DFT results

Q: What does harmonic transition-state theory on r2SCAN+rVV10//rev-vdW-DF2 give for the reaction MoCp(CO)2(NO)* → MoCp(CO)2* + NO* on Mo(321) precovered with 1.8 (Cp) per nm² (periodic surface cell of 1.67 square nanometres) (remark: the same calculation in rev-vdW-DF2 missed its lab check on clean surfaces' barriers; an adsorbed state may be short-lived; the saddle has no imaginary mode on a rigid slab; may be too fast, as any rise to the separated fragments isn't counted)?
A: The log10 k_fwd (s⁻¹) at 200 °C is 1.7, the log10 k_fwd (s⁻¹) at 300 °C is 3.6 and the log10 k_fwd (s⁻¹) at 400 °C is 5.0.

Q: What does RPBE//rev-vdW-DF2 give for the SiCl3N(C(CH3)(NCH3))(CH3)* → SiCl2N(C(CH3)(NCH3))(CH3)* + Cl* step on ScSi(010) (Sc/Si termination, axes c < a < b) (remark: no saddle, as the path falls straight to the products; a reactant or product has no intact minimum)?
A: The highest energy on the proposed pathway, relative to the vapour-phase reactant is -0.38 eV.

Task: estimate the r2SCAN+rVV10//rev-vdW-DF2 result for SiH3N(CH3)2 adsorbed on Si-terminated tetragonal WSi2(112) precovered with 4.0 N(CH3)2 per nm² (1.24 nm² cell) (remark: the same calculation in rev-vdW-DF2 missed its lab check on clean surfaces).
Answer: surface binding energy of the adsorbate, E_b (negative if bound) -0.41 eV

Q: What does r2SCAN give for the Mg_Si–C_i pair in 4H-SiC (P63mc, #186) (4H polytype, charge +1, Cs symmetry, local vibrational mode: the 8th highest of 8, in a phonon gap) (remark: its lab check passed, but had no case like this)?
A: The ω_harm is 643 cm^-1.

Q: What does RPBE//rev-vdW-DF2 give for the reaction Ru(chd)(CO)3* + O* → Ru(CO)3* + cyclo[CH(O)CH2CH2CHCHCH]* on Ru(10-11) (chd: 1,3-cyclohexadiene) (remark: only an estimate, as no saddle converged)?
A: The E_act vs. separately adsorbed reactants is 2.14 eV.

Task: estimate the harmonic transition-state theory on rev-vdW-DF2 result for the reaction Al(iPr-amd)Cl2* → AlCl2* + iPr-amd* on Al-terminated NiAl(100) (iPr-amd: N,N'-diisopropylacetamidinate) (remark: this method missed its lab check on barriers; the barrier may be far too high, as the path may not begin at the reactant's lowest pose).
Answer: log10 k_fwd (s⁻¹) at 200 °C 7.5, log10 k_fwd (s⁻¹) at 300 °C 8.6, log10 k_fwd (s⁻¹) at 400 °C 9.3, log10 of the reverse rate coefficient in s⁻¹ per surface site at 300 °C, for unit coverages of the reacting species 5.6 and log₁₀ of the surface reaction probability per collision from the gas phase at 300 °C 0.0

Task: estimate the rev-vdW-DF2 result for the band of the Si-C stretch of CH3 bonded to two Si (one mode per cell) at the reacting site after the step SiMe3(NMe2) → SiMe3* + NMe2* on clean β-Si3N4(0001) slab (slab model with a cell area of 1.5 nm²) (remark: the product may have lower forms).
Answer: ⟨d⟩ of the stretching bonds 1.925 Å

Q: What does HSE06 on r2SCAN geometries give for an O atom (bonded to 2 In and 2 Ga; 3.64 Å from the defect) at interstitial H (charge +1; as a hydroxyl; nearest metals Ga at 2.3 Å, In at 2.6 Å, Ga at 2.8 Å, Ga at 2.8 Å and Ga at 2.9 Å) in amorphous In-Ga-Zn oxide (In:Ga:Zn = 1:2:1) (remark: such values missed their lab check; a learned potential made the glass)?
A: The ¹⁷O quadrupole coupling constant (C_Q) is 1.80 MHz.